{"compound": "Ta3Nb5N8", "space_group": "P3m1", "method": "r²SCAN", "cell parameter a [Å]": 2.948, "unit cell dimension c [Å]": 23.05, "volumetric mass density [g/cm^3]": 10.71, "mean distance to the closest neighbouring atom [Å]": 2.227, "minimum first-shell coordination distance d_min of Nb [Å]": 2.227, "largest Nb–ligand distance in the first coordination shell [Å]": 2.239}
{"compound": "alpha-sodium aluminum dioxide", "system": "ε_[11̄00] = +0.5%, uniaxial", "method": "GGA-PBE", "remark": "doubtful", "hole effective mass (harmonic mean over directions) [m0]": 2.339}
{"compound": "ordered Ga₀.₅Al₀.₅P", "space_group": "P3m1", "system": "ε_[112̄0] = -1%, uniaxial", "method": "GGA-PBEsol", "lowest optical-branch frequency at the BZ center (negative for an imaginary mode) [cm-1]": 86.04, "average electronic part of the relative permittivity": 9.432, "static refractive index n(0) averaged over directions": 3.071}
{"compound": "rock-salt SnS", "space_group": "Fm-3m", "measured": "SnS (Pnma): Poisson's ratio = 0.37 (ultrasonic pulse echo), longitudinal speed of sound = 3715 m/s (ultrasonic pulse echo), transverse speed of sound = 1701 m/s (ultrasonic pulse echo); SnS (phase not stated): Debye temperature = 270 K (80 K)", "method": "r²SCAN+SOC", "Hill-averaged Poisson ratio": 0.261, "polycrystalline P-wave velocity [km s⁻¹]": 4.497, "isotropic aggregate V_S [km s⁻¹]": 2.556, "Debye temperature Θ_D from the average sound velocity [K]": 291.5}
{"compound": "hafnium(IV) carbide", "space_group": "P6₃mc", "measured": "HfC (NaCl type, Fm-3m): density = 12.6 g/cm³", "method": "DFT-LDA", "volumetric mass density [g/cm^3]": 11.38, "mean distance to the closest neighbouring atom [Å]": 2.156, "cell parameter a [Å]": 3.743, "unit cell dimension c [Å]": 9.163, "mean Hf-site bond distance (CN = 4) [Å]": 2.189}
{"compound": "ordered Zr₀.₅Ti₀.₅Si₂", "space_group": "P2/c", "method": "GGA-PBEsol", "heat of formation [eV per atom]": -0.64}
{"compound": "In₂NSb", "space_group": "P3m1", "method": "GGA-PBEsol", "heat of formation [eV per atom]": 0.16}
{"compound": "Ba₂SbI", "space_group": "P3m1", "method": "SCAN", "heat of formation [eV per atom]": -1.57}
{"compound": "Sn₃SeTe₂", "space_group": "P3̄m1", "method": "GGA-PBEsol", "volumetric mass density [g/cm^3]": 6.492, "mean distance to the closest neighbouring atom [Å]": 3.065, "cell parameter a [Å]": 4.374, "unit cell dimension c [Å]": 10.66, "mean Sn-site bond distance (CN = 6) [Å]": 3.089}
{"compound": "RuMo", "space_group": "P4/mmm", "system": "in the MoCu lattice", "method": "GGA-PBE", "remark": "without LO-TO splitting", "highest-frequency Γ mode without LO–TO splitting [cm-1]": 235}
{"compound": "lead zirconate titanate 50/50", "space_group": "Pmm2", "method": "PBE0", "calculated electronic band gap [eV]": 4.41}
{"compound": "W₃Ge₂Si₄", "space_group": "Cm", "system": "biaxially strained by +2.25% in the (001) plane, cell otherwise fixed", "method": "r²SCAN", "mean density of states in a window of roughly ±0.2 eV centred on E_F [states/eV per atom]": 0.120, "mean in-plane stress σ_∥ (positive = tensile) [GPa]": 11.15}
{"compound": "ordered AlP₀.₅Sb₀.₅", "space_group": "R3m", "system": "at a pressure of 2 GPa", "method": "PBE+D3(BJ)", "remark": "without LO-TO splitting", "highest-frequency Γ mode without LO–TO splitting [cm-1]": 434}
{"compound": "Pb4Te3Se", "space_group": "Pm-3m", "system": "+1% uniaxial strain along [110]", "method": "GGA-PBEsol", "volumetric mass density [g/cm^3]": 8.341, "mean distance to the closest neighbouring atom [Å]": 3.175, "minimum first-shell coordination distance d_min of Se [Å]": 3.175, "largest Se–ligand distance in the first coordination shell [Å]": 3.181, "⟨ε_⊥⟩ [%]": -0.340}
{"compound": "Ni2PI", "space_group": "Cm", "system": "+1.2% biaxial strain in the (001) plane", "method": "GGA-PBE", "cell volume per atom [Å³ per atom]": 18.5}
{"compound": "WNbB₂", "space_group": "Amm2", "method": "DFT-LDA", "cell parameter a [Å]": 3.092, "lattice constant b [Å]": 3.196, "unit cell dimension c [Å]": 8.510, "volumetric mass density [g/cm^3]": 11.78, "mean distance to the closest neighbouring atom [Å]": 2.094}